When RbMgInBr₆ (#149) is calculated with r2SCAN+D3(BJ)-ATM, the computed E_gap is 3.39 eV.